{"formula": "LaYMn2Os2P4", "sg": "C222", "xc": "MACE-MPA-0 (machine-learned potential)", "remark": "without LO-TO splitting", "maximum zone-center phonon frequency (no LO-TO splitting) [1/cm]": 344}
{"formula": "CoHgC4N4Se3S", "sg": "P1", "case": "constrained to the CdHgC4N4Se3S lattice", "xc": "DFT (PBEsol)", "max. atomic spin moment ms [μB]": 2.267}
{"formula": "ZrRh2Cu", "sg": "Fm-3m", "xc": "DFT (PBEsol)", "frequency of the lowest Γ-point optical mode (negative values denote imaginary frequencies) [1/cm]": 153.9}
{"formula": "In2AlGaTe4", "sg": "P1", "xc": "DFT (LDA)", "formation enthalpy [eV atom⁻¹]": -0.30}
{"formula": "YScGa", "sg": "P4/nmm", "case": "constrained to the YScSn lattice", "xc": "mBEEF", "average DOS within approximately ±0.2 eV of the Fermi level [states/eV per atom]": 1.050}
{"formula": "FeGa2S4", "sg": "P-42m", "xc": "MACE-MPA-0 (machine-learned potential)", "remark": "not the ground state", "C44 [GPa]": 29.26, "Poisson's ratio from the Hill-averaged bulk and shear moduli": 0.286, "polycrystalline longitudinal elastic wave velocity vl [km/s]": 4.637, "S-wave velocity of the polycrystalline material [km/s]": 2.539, "θD^el [K]": 303.2}
{"formula": "ScZrRuCu", "sg": "F-43m", "xc": "DFT (r2SCAN)", "resistivity ρ at 300 K [μΩ·cm]": 19.3}
{"formula": "MgZn4SeTe4", "sg": "Imm2", "case": "-2.4% strain applied along the [001] axis", "xc": "MACE-MPA-0 (machine-learned potential)", "volume [Å³ per atom]": 29.3}